Calculated properties

r2SCAN+rVV10 gives the reaction O-Mn(C5H5)* + H2 → O-MnH* + CpH (co-reactant's ligand exchange; following O-H* + MnCp2 → O-Mn(C5H5)* + CpH; the grafted Mn is bonded to one O and one OH of the surface) on hydroxylated α-cristobalite SiO₂(101) with 4.9 single silanols per nm² (1.63 nm² cell) (remark: a second program differs on some of this step's energies; the reference surface isn't in its lowest form; the reference surface relaxed to a lower form) a product-state bond length of the newly formed Mn–H bond of 1.68 angstrom.